Simulation summary

According to PBEsol, antisite disorder in Al3Zr in I4/mmm (D023 structure, long-range order parameter 0.00, where 1 is ordered and 0 random) (remark: the lattice partly rebuilt itself on relaxing; a cell changed shape, which a film might not allow) has a typical nearest-neighbour Zr–Zr separation of 3.05 Å, a typical nearest-neighbor distance from Zr to Al of 2.82 Å and a typical nearest-neighbour Al–Al separation of 2.71 Å. According to PBEsol, Si lattice sites left vacant at random in orthorhombic ZrSi₂ in Cmcm, no. 63 (11.8 per 100 lattice sites, or 18% of the Si sites) has a typical nearest-neighbour Zr–Zr separation of 3.45 Å, a typical nearest-neighbor distance from Zr to Si of 2.67 Å and a typical nearest-neighbour Si–Si separation of 2.46 Å.